Calculated properties

Calculations on a-Si-Y-O (cation ratio Si:Y = 64:36) with r2SCAN meta-GGA (remark: a learned potential made the glass) yield a ΔE_form of -3.218 eV per atom. Calculations on amorphous gallium-germanium-tellurium-sulfur (13 at.% Ga, 19 at.% Ge, 27.2 at.% Te and 40.8 at.% S) with r²SCAN+D3 (remark: a learned potential made the glass) yield a ΔE_form of -0.281 eV per atom. With r2SCAN meta-GGA, we obtain for a-Si14.6Y14.2Al10.7O48.4N12.1 (remark: a learned potential made the glass) a ΔE_form of -2.891 eV per atom. With r2SCAN meta-GGA, we obtain for a-Y14.5Si14.1Al11.7O44.9N15 (remark: a learned potential made the glass) a ΔE_form of -2.789 eV per atom.